Q: What does r²SCAN give for an In atom (bonded to 5 O; to 6 O without the defect; 2.69 Å from the defect) at an O vacancy holding two H (charge +2; as one H on metal and a hydroxyl; the missing O was bonded to 2 In, 1 Ga and 1 Zn; nearest metals Zn at 1.8 Å, Ga at 1.9 Å, In at 2.8 Å, In at 2.8 Å and In at 3.2 Å) in amorphous In-Ga-Zn oxide (In:Ga:Zn = 3:2:1) (remark: not checked against measurements; a learned potential made the glass; without the cell's charged background, about 0.2 eV higher per unit of positive charge; with the core hole its sign may differ)?
A: The initial-state chemical shift of the In 1s binding energy from its mean in the defect-free film is 0.55 eV and the initial-state chemical shift of the In 1s XPS binding energy from the same atom's defect-free value is 0.24 eV.

Task: estimate the rev-vdW-DF2//r2SCAN+rVV10 result for the etch step (*N)3SiF + H(g) → (*N)2SiF• + *NH (H• breaking the Si-N back bond, from the N side) on amorphous Si3N4 terminated with 4.3 F atoms and 4.3 NH groups per nm² (r(Si–F) 1.58 Å, r(Si–N) 1.73, 1.77 and 1.80 Å in the initial state, scission of the 1.73 Å bond, 1.16 nm² cell) (remark: not checked against measurements; its edge-sharing tetrahedra may be unusually reactive; one patch of a glass that a learned potential made; one site of one small amorphous model; other bonds change too; the surface is metastable, as it has a lower form).
Answer: product energy minus the sum of the isolated reactant energies 0.93 eV

Q: What does r²SCAN give for an In atom (bonded to 6 O; 3.76 Å from the defect) at interstitial H (charge -1; as a hydroxyl; nearest metals Ga at 2.5 Å, In at 2.7 Å, Ga at 2.7 Å, In at 2.9 Å and Ga at 3.1 Å) in a-InGaZnO (In:Ga:Zn = 3:1:1) (remark: not checked against measurements; a learned potential made the glass; it may ionize in a larger cell; metals trap two of the electrons, and in HSE06 such forms are almost never as stable as charge +1; includes a lasting rearrangement of the glass; without the cell's charged background, about 0.2 eV higher per unit of positive charge; with the core hole its sign may differ)?
A: The initial-state chemical shift of the In 1s binding energy from its mean in the defect-free film is 0.03 eV and the initial-state chemical shift of the In 1s XPS binding energy from the same atom's defect-free value is 0.02 eV.

Q: What does r2SCAN+rVV10 give for the etch step *Ga + *SbH2 + HBr(g) → *Ga-Br + SbH3(g) (HBr turning SbH2 into SbH3; once the site has reacted with 2 HBr) on uncovered GaSb (110) crystal face (computational cell spanning 1.58 nm² in the surface plane)?
A: The Ga–Br distance of the newly created bond at the product geometry is 2.30 angstrom.

Task: estimate the r2SCAN+rVV10 result for the band of the bend of OH bonded to Ga and In (the lower in wavenumber of 2 such; one mode per cell) at the reacting site after the step O-H* + O-MoO2Cl* → (O)2MoO2* + HCl (earlier: MoO2Cl2 binds at O-H and loses Cl as HCl) on amorphous InGaZnO4 surface with 6.9 OH groups per nm² (cell covering 1.2 square nanometres) (remark: not checked against measurements; one small patch, and a learned potential made the glass; the product may have lower forms).
Answer: infrared intensity per cell for polarization perpendicular to the surface 3.4 km/mol

Q: What does optB88-vdW//rev-vdW-DF2 give for the reaction CC(O)CO* → CCO* + CO* on Ir(100) (remark: not checked against measurements)?
A: The reaction energy for separately adsorbed reactants and products is -1.60 eV.

Task: estimate the r2SCAN molecular dynamics result for the recoil ejection of F from the surface of pristine Al(111) after an uptake of 3.6 F atoms nm⁻² (outward normal impulse on an outermost fluorine atom bound to 1 surface aluminum atom, 0.83 nm² simulation cell at 0 K) (remark: this method missed its lab check on differences between elements' cohesive energies; the fragment may still share charge with the slab where its flight was stopped; from the kinematics of one elastic head-on hit from behind, so not a sputtering threshold).
Answer: minimum He projectile energy E_min for the threshold recoil 13.4 eV, minimum Ne projectile energy E_min for the threshold recoil 7.72 eV, minimum Ar projectile energy E_min for the threshold recoil 8.83 eV, minimum Kr projectile energy E_min for the threshold recoil 12.8 eV, minimum Xe projectile energy E_min for the threshold recoil 17.5 eV and critical electron-beam energy for recoil ejection 62.9 keV

Q: What does r2SCAN+rVV10 give for Hf0.25Zr0.75O2 in the tetragonal P42/nmc structure with Ga replacing 12.5% of the cations, charge-balanced by vacancies on 3.12% of the O sites (zero pressure, one Zr21Hf7Ga4O62 SQS) (remark: not checked against measurements; the tetragonal cell is distorted, and is tetragonal only on average)?
A: The Hill bulk modulus, BH is 205 GPa and the Hill-averaged shear modulus is 83 GPa.

Q: What does r2SCAN on HSE06 geometries give for Na at the Al position (Na(Al)) in 2H-aluminum nitride (charge 0, spin 1, about Cs symmetry, nucleus: Al with 4 N at 1.87 to 1.91 Å, 1.91 Å from the atom with the most spin, mean of 2 alike)?
A: The aluminum-27 nuclear quadrupole coupling eQV_zz/h is 5.73 MHz and the Voronoi spin population of the atom is -0.001 electrons.

Task: estimate the RPBE//r2SCAN+rVV10 result for the removal of one surface atom as GeCl2(g) on Ge(110), with one H on each top Ge atom, after replacing 6.6 H per nm² by Cl (1.36 nm² cell) (remark: not checked against measurements; an upper bound).
Answer: removal energy at the easiest site found, with any ligands taken from the surface 0.49 eV

Task: estimate the optB88-vdW//rev-vdW-DF2 result for SiH3CH3* → CH3* + SiH3* on I-precovered, Si-terminated NbSi2(10-12) (5.2 I/nm²) (1.53 nm² of surface per periodic cell) (remark: the same calculation in rev-vdW-DF2 missed its lab check on clean surfaces' barriers; the surface itself rearranges; the layer rearranges into a higher form than its reference, and a lower one may exist; a lower path, on which other bonds change too, may exist; the clean surface was searched harder than the layer; it binds differently on the clean surface).
Answer: difference in gas-referenced transition-state energy between the covered and clean surfaces (covered − clean) 1.07 eV

Q: What does GGA-PBEsol give for the band of the rock of CH3 bonded to Si (mixed with the antisymmetric Si-C stretch of CH3 bonded to Si; the lower in wavenumber of 2 such; 2 modes per cell) at the reacting site after the step SiMe3(NMe2) → SiMe3* + NMe2* on clean monoclinic ZrO2(-111) surface (cell covering 1.3 square nanometres) (remark: not checked against measurements; the product may have lower forms; rough, from few k-points)?
A: The IR intensity per cell summed over both in-plane directions is 94 km/mol.

Task: estimate the PBE0-D3(BJ)//ωB97X-D3(BJ) result for the gas-phase dissociative ionization e⁻ + PMe2(tBu) → PMe(tBu) + CH3⁺ + 2 e⁻ (remark: not checked against measurements).
Answer: reaction threshold energy from thermochemistry at 0 K 13.02 eV

Task: estimate the rev-vdW-DF2 result for the splitting of Ni(CH2CHCH2)2* into Ni(CH2CHCH2)* and CH2CHCH2* on the NiAl(100) surface with aluminum as the outermost layer.
Answer: transition-state Ni–C bond length for the bond being broken 2.76 angstrom, magnitude of the imaginary frequency at the transition state in the rigid-slab approximation 116 cm^-1, total net Bader charge of the adsorbed species in the TS geometry -3.44 e and E_ZPE(TS) − E_ZPE(IS) -0.01 eV

Q: What does r²SCAN give for Al at the Ti position (Al(Ti)) in anatase (titanium dioxide) (spin-polarized, total moment 2 μB at charge state +1 and 1 μB at charge state 0) (remark: the same atoms are lower as another defect; one charge would lose its carrier to a band)?
A: The offset ΔQ of the potential energy curve minima for charge states +1 and 0 is 1.86 amu^½ Å and the max. atomic displacement, +1/0 is 0.14 angstrom.

Task: estimate the GGA-PBEsol result for the band of the La-O stretch of OH bonded to La (one mode per cell) at the reacting site before the step La-O-H* + HfCl4 → La-O-HfCl3* + HCl (earlier: LaCp3 binds at O-H and loses Cp as CpH, then H2O replaces the grafted group's Cp with OH, releasing CpH (twice)) on α-cristobalite SiO2(101) with a single-silanol density of 4.9 nm⁻² (cell covering 1.6 square nanometres) (remark: not checked against measurements; other bonds also changed, which the equation doesn't show; less sure, as it couples to atoms that were held).
Answer: infrared intensity per cell for polarization perpendicular to the surface 140 km/mol

Task: estimate the ωB97M-V//r2SCAN+rVV10 result for the ligand transfer F* + B(CH3)3 → CH3* + BF(CH3)2, which hands CH3 to a top Al atom (originally bonded to 3 O and 3 F) on fluorinated α-Al2O3(0001), with 15.3 F per nm² (1.37 nm² cell) (remark: not checked against measurements).
Answer: E_ads before reaction (negative = bound) -0.33 eV and overall reaction energy for the lowest-energy surface structure found, separated reactants to separated products 1.30 eV

Task: estimate the ωB97M-V with measured sublimation enthalpies and rev-vdW-DF2's formation energy of the solid result for the reaction Ti(N(CH3)2)2Cl2(g) + 3 SiH3Cl(g) → TiSi2(s) + 2 CH3NCH2(g) + SiCl2(g) + 4 H2(g) + 3 HCl(g) (remark: this method missed its lab check).
Answer: ΔH_rxn(298 K) 5.15 eV

Q: What does r²SCAN give for a pair made of a substitutional Ge atom and interstitial C (Ge(C)–C(i)) in cubic diamond (carbon) (charge +1, C1 but nearly Cs symmetry, local vibrational mode: the 2nd highest of 3 found about its light atoms)?
A: The ¹²C→¹³C isotope shift of the harmonic frequency for the defect's C atom is -30.2 cm^-1 and the change in harmonic wavenumber when one carbon-12 atom 1.35 Å from the defect's carbon is replaced by carbon-13 is -18.0 cm^-1.

Q: What does RPBE//rev-vdW-DF2 give for the dissociation of adsorbed SiH3N(CH3)2 into adsorbed SiH2N(CH3)2 and H on Mo-covered, Si-terminated tetragonal MoSi2(112) (19.4 Mo nm⁻²) (1.24 nm² of surface per periodic cell) (remark: the surface itself rearranges; the layer rearranges into a lower form than its reference; an adsorbed state may be short-lived; it may split as it lands; the barrier may be far too high, as the top wasn't joined to the reactant; no saddle, as the path falls straight to the products; further bonds break past the saddle)?
A: The energy barrier of the proposed pathway from the adsorbed reactant is 0.69 eV.

Q: What does rev-vdW-DF2 give for the reaction CH3CCHCCH3* → CH3CCHCCH2* + H* on Al-terminated Ni2Al3(10-11) (remark: not checked against measurements)?
A: The reaction energy for separately adsorbed reactants and products is 0.05 eV.

Task: estimate the LDA on r2SCAN+rVV10 geometries result for the TiN/Al0.67Sc0.33N/TiN stack in short circuit ((0001)-oriented wurtzite film, Ti-terminated (111) electrodes) (8 cation planes thick, ordered alloy with zigzag chains of the rarer cation, rock-salt TiN strained to fit the film, abrupt single-domain model, with 1/3 H added for each outermost cation at its top interface, polarized toward the top interface) (remark: not checked against measurements; the electrode is strained by up to 5.6%).
Answer: n-type Schottky barrier shift at the top interface with respect to the stoichiometric case -0.25 eV

Task: estimate the B3LYP-D4/C-PCM result for the second transition state in the aqueous cleavage of the Si-O bond of Si(OH)2-O in the ring Si(OH)2O(SiH2O)2 (a cluster model of strained SiO2) by OH⁻ with N(CH3)4⁺ (3 further explicit waters, etchant at 1 mol/L, its parts already together, associative path; at this point: Si-O breaks).
Answer: length of the Si–O bond to the leaving group 2.243 angstrom and magnitude of the imaginary wavenumber 197 cm^-1

Task: estimate the binary-encounter-Bethe (BEB) theory on G0W0 levels//ωB97X-D3(BJ) result for gaseous SnCl(OH)3 (name: chlorotrihydroxotin) (remark: not checked against measurements).
Answer: Maxwellian-averaged ionization rate coefficient at an electron temperature of 2 eV 1.4e-16 m³/s, Maxwellian-averaged ionization rate coefficient at an electron temperature of 3 eV 1.6e-15 m³/s, Maxwellian-averaged ionization rate coefficient at an electron temperature of 5 eV 1.3e-14 m³/s and Maxwellian-averaged ionization rate coefficient at an electron temperature of 10 eV 7.5e-14 m³/s

Task: estimate the LAK on r2SCAN geometries result for an In atom (neighbours O at 2.12, 2.13, 2.17, 2.17, 2.19 and 2.61 Å; nearest metal Ga at 3.04 Å; 4.5 Å from the defect) at an O vacancy with one H 2.0 Å away (charge 0; as H on metal; the missing O was bonded to 1 In, 1 Ga and 1 Zn; the metals nearest to the vacant site are Ga at 1.7 Å, In at 2.3 Å, Zn at 2.6 Å, Zn at 2.9 Å and Ga at 3.4 Å) in amorphous In-Ga-Zn oxide (In:Ga:Zn = 2:1:1) (remark: not checked against measurements; a learned potential made the glass; the isotropic part lacks core polarization; this form is never the stable one in HSE06).
Answer: isotropic hyperfine constant A_iso of ¹¹⁵In 28.2 MHz, principal hyperfine parameter Aii of ¹¹⁵In (smallest in magnitude) 27.4 MHz, ¹¹⁵In hyperfine interaction along the principal axis of second-strongest coupling 27.5 MHz and principal value of A(¹¹⁵In) with the largest magnitude 29.7 MHz

Q: What does HSE06 on r2SCAN+rVV10 geometries give for polar orthorhombic Hf0.5Zr0.5O2 (space group Pca2₁) ((101) film, +1% biaxial strain, Hf16Zr16O64 SQS cell, homogeneous polarization switching via Pbcm with O crossing the cation planes)?
A: The computed bandgap energy (at the transition state) is 5.63 eV.

Task: estimate the rev-vdW-DF2 result for the elementary step Ru(acac)2(CO)2* → Ru(acac)2(CO)* + CO* on Ru(0001) with 5.0 O nm⁻² preadsorbed (1.59 nm² cell, acac: acetylacetonate).
Answer: transition-state Ru–C bond length for the bond being broken 2.57 angstrom, magnitude of the imaginary frequency at the transition state in the rigid-slab approximation 97 cm^-1, total net Bader charge of the adsorbed species in the TS geometry -0.78 e and E_ZPE(TS) − E_ZPE(IS) 0.00 eV

Task: estimate the ωB97M-V/SMD//B3LYP-D4 result for the aqueous cleavage of the Si-O bond of Si(OSi(OH)3)F2-OSi(OH)3 (a cluster model of SiO2) by water (helped by H3PO4) (3 additional explicit water molecules, 1 M etchant, associative mechanism) (remark: this method missed its lab check).
Answer: ΔGRC relative to isolated reactants (T = 25 °C) 1.2 kJ mol⁻¹, ΔG of TS1 for Si-O bond formation at 25 °C with respect to the separate reactants 39.8 kJ mol⁻¹, G_rel of the 1st intermediate (adduct, T = 25 °C, referenced to separated reactants) 35.8 kJ mol⁻¹, Gibbs energy ΔG of transition state 2 (transfer of hydrogen) relative to the infinitely separated reactants at 25 °C 52.5 kJ mol⁻¹, Gibbs free energy of the second intermediate (adduct) relative to the separated reactants at 25 °C 38.9 kJ mol⁻¹ and relative Gibbs energy of intermediate 3 (adduct, 25 °C, separated reactants = 0) 37.8 kJ mol⁻¹

Task: estimate the HSE result for a pair made of B at the Mg position and Na at the Mg position (B(Mg)–Na(Mg)) in magnesium oxide (MgO) in Fm-3m (charge +1, spin 1/2, about C1 symmetry, nucleus: Mg with 6 O at 2.02 to 2.15 Å, 2.02 Å from the atom with the most spin) (remark: the sign means little, as η is near 1).
Answer: ²⁵Mg quadrupolar coupling constant CQ -2.69 MHz and asymmetry of the EFG tensor 0.91

Task: estimate the G0W0@r2SCAN + r2SCAN relaxation energies result for As on O's site in cubic SrTiO3 in Pm-3m (remark: an unsure finite-size correction; a charge may not be stable; the host's gap is unsure; not converged with the cell's size; not checked against measurements).
Answer: charge-state transition level (+7/+6) referenced to the VBM 0.96 eV

Q: What does r²SCAN give for a 2D PbGeSSe sheet with the SnS prototype structure, Ge and Se on the upper face and Pb and S on the lower face (after relaxation of an initially polar structure) (remark: not checked against measurements)?
A: The mean effective charge of a metal cation over its polar off-centre shift is 4.5 e.

Task: estimate the r2SCAN with HSE06 band edges result for Na at the Sn position (Na(Sn)) in zinc orthostannate (Zn2SnO4) in P4_122 (at the chemical-potential limit giving the lowest formation energy, Δμ(Na) = -2.42 eV, Δμ(Sn) = -3.41 eV (elemental references)) (remark: an unsure finite-size correction; not checked against measurements).
Answer: formation energy E_f of the defect with charge -3 for a Fermi level at the top of the valence band 10.52 eV